rev-vdW-DF2 predicts that the reaction Ti(CH3CH(CH3)O)4* → Ti(CH3CH(CH3)O)3(CH3C(CH3)O)* + H* on Si-terminated C54-TiSi2(111) precovered with 17.6 Ti per nm² (1.82 nm² cell) (remark: this method missed its lab check on clean surfaces' barriers; the surface itself rearranges; only an estimate, as no saddle converged) has an E$_{TS}$ relative to the gas-phase reactant of -4.96 eV and a TS energy shift, covered minus clean surface, gas-referenced of -4.19 eV.
DFT (PBEsol) predicts that randomly placed Mg atoms on Rh sites in Rh (Fm-3m) (5.8 per 100 lattice sites) has a minimum interatomic distance r$_{min}$ for Mg-Mg pairs of 2.76 angstrom, a minimum Mg–Rh nearest-neighbor distance of 2.63 angstrom and a minimum interatomic distance r$_{min}$ for Rh-Rh pairs of 2.61 angstrom.
r2SCAN meta-GGA predicts that an O atom (bonded to 3 In and 1 Zn; 3.66 Å from the defect) at interstitial H (charge +1; as a hydroxyl; nearest metals In at 2.6 Å, In at 2.6 Å, In at 2.6 Å, In at 2.8 Å and In at 3.4 Å) in indium zinc oxide (amorphous, 5 In per 1 Zn) (remark: not checked against measurements; a learned potential made the glass; without the cell's charged background, about 0.2 eV higher per unit of positive charge; with the core hole its sign may differ) has an initial-state O 1s core-level binding energy shift relative to the O average in the defect-free film of 0.73 eV and an initial-state contribution to the O 1s binding energy shift, referenced to the same atom with no defect present of 0.14 eV.
r²SCAN+rVV10 gives the etch step *GaBr2 + Br2(g) → *GaBr2-Br + Br (on 1 P), where Br is shared with Ga (Br2 splitting its Br-Br bond; once the site has reacted with 2 Br2) on bare GaP(110) (1.25 nm² cell) a shift in the cell's outward dipole moment in the adsorbed-product state, referenced to the surface before the step of 0.06 e Å.
DD-r²SCAN predicts that the Vac$_{\mathrm{Ga}}$-Al$_{\mathrm{Ga}}$ complex in GaN (μ$_{tot}$(q = -1) = 2 μB, μ$_{tot}$(q = -2) = 1 μB) (remark: such values missed their lab check) has a structural relaxation energy of the q = -1 state from the atomic positions of the q = -2 state of 0.58 eV, a dimensionless Huang–Rhys coupling constant S for the defect relaxing in charge state -1 from its charge -2 geometry of 13, an effective phonon energy ħΩ in charge state -1, along the -1/-2 configuration coordinate of 38 meV, a structural relaxation energy of the q = -2 state from the atomic positions of the q = -1 state of 0.65 eV, a dimensionless Huang–Rhys coupling constant S for the defect relaxing in charge state -2 from its charge -1 geometry of 14 and an effective phonon energy ħΩ in charge state -2, along the -1/-2 configuration coordinate of 41 meV.
optB88-vdW//rev-vdW-DF2 gives AlH$_{2}$(N(CH$_{3}$)$_{3}$)* → AlH$_{2}$* + N(CH$_{3}$)$_{3}$* on the Al-terminated NiAl(100) surface (remark: this method puts whole depositions too far uphill) a reaction energy relative to isolated adsorbed species, without coadsorbate interactions of 0.00 eV.
HSE06 hybrid DFT predicts that the Vac$_{\mathrm{O}}$-La$_{\mathrm{Al}}$ complex in α-Al$_{2}$O$_{3}$ (R$\bar{3}$c) (charge +1, spin 1/2, about C1 symmetry, nucleus: O with 4 Al at 1.87 to 1.98 Å, 3.3 Å from the atom with the most spin) has a p-orbital spin population in the atom's PAW sphere of 0.028 electrons.
r²SCAN-D4//ωB97X-D3(BJ) gives the gas-phase oxidative-addition pathway from Ru(CH$_{2}$CHCH$_{2}$)$_{2}$ + CH$_{4}$ to RuH(CH$_{2}$CHCH$_{2}$)$_{2}$(CH$_{3}$) (remark: the same calculation in ωB97M-V missed its lab check on activation energies) an enthalpy of the singlet transition state for step 2 of 2 relative to the separated reactants at 298 K of 9.4 kJ/mol.